Calculated properties

compound & symmetry & method & theoretical band-gap energy [eV] \\
\hline
MgP2O6 & C2/m & HISS+SOC & 8.59 \\